First-principles data

| Crystal | Symmetry | Case | Functional | Remark | Expansion normal to the fault plane [Å] |
|---|---|---|---|---|---|
| the I2 stacking fault on (0001) in a random hcp Ru0.667Rh0.333 alloy | - | without segregation | r2SCAN | rough | 0.08 |
| AlP (aluminum monophosphide) | F-43m, #216 | shifted (110) APB, after sliding sideways from the ideal structure | r2SCAN | - | 0.273 |
| Os (osmium) | P6<sub>3</sub>/mmc, #194 | (0001) I2 intrinsic stacking fault, under 2% tensile biaxial strain in the plane | r2SCAN | rough | 0.09 |
| SiC (carborundum) | F-43m, #216 | (110) APB, after sliding sideways from the ideal structure, with 2×10²⁰ free electrons per cm³ | r2SCAN | - | 0.09 |